Computed values

Task: estimate the PBE+D3 result for Ag$_\text{Li}$ in B1 C1 Li1 (P6$_{3}$/mmc) (substitution level 1/18) (remark: doubtful: it includes the strain energy of another functional's geometry).
Answer: substitutional energy 2.97 eV

Task: estimate the MACE-MPA-0 (machine-learned potential) result for Nb2V2CN3 (Imm2).
Answer: lowest ω$_{opt}$(Γ) (< 0 if imaginary) 154.4 cm^-1

Experimentally, bulk Mg3 P2 (Ia-3) has a band gap of 1.6 eV (approximate value).
Task: estimate the PBE0@PBE result for the (11-20) face of Mg3 P2 (P-3m1) (film thickness 8.3 Å).
Answer: theoretical lowest direct band-gap energy E$_{dir}$ 2.265 eV

In the lab, Na (bcc, Im-3m) shows a band gap of 0 eV (a metal, no gap).
Task: estimate the WC result for hcp Na.
Answer: theoretical band gap E$_{g}$ 0.00 eV

Task: estimate the PBE+D3(BJ) result for neutral V$_\text{S}$ (site 1 of 3) in ordered NbS$_{1.5}$Se$_{0.5}$ (P3m1) (supercell of 24 atoms) (remark: doubtful).
Answer: DOS within ~0.4 eV of E$_{F}$ 0.573 states/eV per atom

Task: estimate the PBEsol result for C1 N1 Nb2 (R-3m).
Answer: atomic volume 10.8 Å3/atom

Q: What does MACE-MPA-0 (machine-learned potential) give for the (001) face of face-centered cubic Rh (film thickness 9.6 Å)?
A: The surface energy σ is 2.38 J m⁻².

Q: What does r2SCAN give for the (010) surface of W3GeSi5 (Fmm2) (13.8 Å film) (remark: doubtful: it includes the strain energy of another functional's geometry)?
A: The surface energy σ is 2.48 J m⁻².